| Formula | System | Method | Remark | Bader charge of Hf (ground state) [e] | Bader charge of Hf (with the core hole, counting its charge) [e] | Range of the initial-state Hf 4f7/2 shifts over the like atoms (highest less lowest) [eV] |
|---|---|---|---|---|---|---|
| clean (-111)-oriented monoclinic HfO2 surface | surface Hf atom (bonded to 5 O, and to Cl of the adsorbate; 0.9 Å below the adsorbate-free surface's top heavy atom; one of 2 alike) beside the adsorbed product of the step HfCl3* → HfCl2* + Cl* (earlier: HfCl4 dissociates at its bond to Cl), adsorption density 0.76 nm⁻² | r2SCAN on r2SCAN+rVV10 geometries | the product may have lower forms | 2.60 | 2.71 | 0.14 |